Formula; Space group; Case; Theory; Remark; Result
orthorhombic yttrium indate; -; -1.6% biaxial strain in the (010) plane; r²SCAN; -; "cell parameter a 5.715 Å; b-axis lattice constant 8.309 Å; lattice constant c 5.396 Å; density 6.525 g/cm^3; average nearest-neighbor distance 2.152 Å; distance from indium to the closest atom in its first coordination shell 2.112 Å"
intermetallic Pd₂Cu₃; C2/m; -; PBEsol; without LO-TO splitting; highest-frequency Γ mode without LO–TO splitting 229 cm^-1
AlGeSb; P3̄m1; -; PBEsol; -; incompressibility 54 GPa
MgZn₇SSe₇; P3m1; -; PET-OMAD-S (machine-learned potential); -; ΔHf -0.75 eV per atom
magnesium cadmium selenide (MgCdSe₂); P4̄m2; -1.5% biaxial strain in the (100) plane; HSE06; -; theoretical direct gap Eg,dir 2.339 eV
Ba2Mg2SeS3; Pmm2; -; HSE06; -; "maximum zone-centre phonon frequency ω_max of the modelled cell 333.2 cm^-1; energy of mixing ΔE_mix (reference states: BaMgS₂ and BaMgSe₂, both in space group Pmmn) -10.40 meV per atom"
lanthanum gallium aluminum germanide (La₂GaAl₂Ge); P6̄m2; -; LDA; -; density of states N(E) averaged over approximately EF ± 0.2 eV 0.456 states/eV per atom
Ba5SnS6; C2/m; -; LDA; doubtful; harmonic average of the effective mass of holes over crystal directions 1.811 m0
intermetallic ScNi₄Au; F4̄3m; +2.4% uniaxial strain along [111]; r2SCAN+SOC; -; "density of states N(E) averaged over approximately EF ± 0.2 eV 0.956 states/eV per atom; strain energy 5.151 meV per atom; σ_uniaxial (tensile > 0) 5.418 GPa"
Ba₃SrHf₂Se₄S₄; P1; -; PBEsol; -; "G_VRH 12.03 GPa; Young's modulus E in the Hill approximation 31.90 GPa; maximum zone-centre phonon frequency ω_max of the modelled cell 370.8 cm^-1; energy of mixing ΔE_mix (reference states: Ba₃SrHf₂S₈ and Ba₃SrHf₂Se₈, both in space group C2) -5.745 meV per atom; Poisson's ratio (Hill) 0.326; longitudinal wave speed cL in a polycrystal 3.047 km/s"
intermetallic RuCu₈; I4/mmm; -; r²SCAN; without LO-TO splitting; highest-frequency Γ mode without LO–TO splitting 235 cm^-1
sodium silver hafnium selenide (NaAg₃HfSe₄); P4̄3m; -; PET-OMAD-S (machine-learned potential); without LO-TO splitting; highest-frequency Γ mode without LO–TO splitting 241 cm^-1
Sr2OIBr; Ima2; -; PBEsol; -; "lowest zone-centre optic mode frequency (negative when imaginary) 45.49 cm^-1; mean clamped-ion dielectric constant 3.796; long-wavelength index of refraction (isotropic average) 1.948"
CsH₂As; C2; -; TASK; -; effective mass of electrons 0.62 m0
intermetallic Pt₃Pd; Cmmm; on the lattice of Pt3Cu; PBEsol; -; "density of states N(E) averaged over approximately EF ± 0.2 eV 1.709 states/eV per atom; average vF 3.509 10⁵ m/s; Drude ħω_p (rms average over x, y and z) 8.173 eV; ρ0λ averaged over transport directions 3.845 10⁻¹⁶ Ω m²"
CdI2-type titanium(IV) telluride; -; on the lattice of TaTe2; r2SCAN+SOC; -; density of states N(E) averaged over approximately EF ± 0.2 eV 0.446 states/eV per atom